DFT results

r²SCAN+rVV10 run on Cu(111) grown on ScAl3N4(010) [wurtzite (11-20)] finished: shortest distance across = 2.01 Å, interface dipole = 1.54 eV
r²SCAN+rVV10 run on Sn(100) grown on Zr3N4(100) finished: shortest distance across = 2.13 Å, interface dipole = 0.544 eV
r²SCAN+rVV10 run on Im-3m K(110) on Fm-3m K2Pt(111), fit 2 finished: shortest distance across = 3.30 Å, interface dipole = 1.05 eV
r²SCAN+rVV10 run on Pb(110) grown on As2Se3(010) finished: shortest distance across = 3.13 Å, interface dipole = -0.556 eV
r²SCAN+rVV10 run on TaB(010) grown on NaTlO2(10-11) finished: shortest distance across = 1.82 Å, interface dipole = 0.699 eV
r²SCAN+rVV10 run on Hf(10-10) grown on Cu2CdSiSe4(110) finished: shortest distance across = 2.58 Å, interface dipole = -0.456 eV
r²SCAN+rVV10 run on Na2HgO2(001) grown on In2O3(100), fit 2 finished: shortest distance across = 2.02 Å
r²SCAN+rVV10 run on LaP(100) grown on BiPO4(10-10) finished: shortest distance across = 2.35 Å
r²SCAN+rVV10 run on Fd-3m Fe3O4(110) on F-43m InP(110) finished: shortest distance across = 2.22 Å, interface dipole = 0.138 eV
r²SCAN+rVV10 run on YAlO3(100) grown on trigonal SiO2(10-10), fit 2 finished: shortest distance across = 1.59 Å
r²SCAN+rVV10 run on Sb(0001) grown on BiTaO4(010) finished: shortest distance across = 3.50 Å, interface dipole = 0.199 eV
r²SCAN+rVV10 run on Pt(110) grown on LaAsTe(101), fit 2 finished: shortest distance across = 2.39 Å, interface dipole = 1.51 eV
r²SCAN+rVV10 run on Ti3Al(10-10) grown on BeSiN2(100) finished: shortest distance across = 2.27 Å, interface dipole = 0.0378 eV
r²SCAN+rVV10 run on R-3m LiPb(11-20) on P63/mmc SrIn2P2(10-10), fit 4 finished: shortest distance across = 2.67 Å, interface dipole = 0.229 eV
r²SCAN+rVV10 run on TiN(100) grown on Cu2CdSnTe4(001) finished: shortest distance across = 1.93 Å, interface dipole = -1.41 eV
r²SCAN+rVV10 run on Fddd TiSi2(010) on Pmc21 AlGaN2(100) [wurtzite (11-20)] finished: shortest distance across = 1.77 Å, interface dipole = 0.0381 eV
r²SCAN+rVV10 run on NbRh3(100) grown on Ca3Ti2O7(100) finished: shortest distance across = 2.01 Å, interface dipole = 3.30 eV
r²SCAN+rVV10 run on Pm-3m BaMoO3(100) on Fd-3m Si(100), fit 3 finished: shortest distance across = 1.69 Å, interface dipole = -1.30 eV
r²SCAN+rVV10 run on Y2C(10-14) grown on AlInAs2(001) [zincblende (100)] finished: shortest distance across = 2.30 Å, interface dipole = -1.32 eV
r²SCAN+rVV10 run on MgAg(110) grown on KSmS2(10-14), fit 2 finished: shortest distance across = 2.64 Å, interface dipole = 1.34 eV
r²SCAN+rVV10 run on Ag(100) grown on ThRh3(100), fit 2 finished: shortest distance across = 2.81 Å, contact potential = -0.448 eV
r²SCAN+rVV10 run on Ir(111) grown on InS(010), fit 2 finished: shortest distance across = 2.30 Å, interface dipole = -0.220 eV
r²SCAN+rVV10 run on Ru2Si(001) grown on GaSe(0001) [P63/mmc] finished: shortest distance across = 2.64 Å, interface dipole = 0.576 eV
r²SCAN+rVV10 run on Pnma PtGe(101) on Pnma Sn2S3(101) finished: shortest distance across = 2.40 Å, interface dipole = 0.717 eV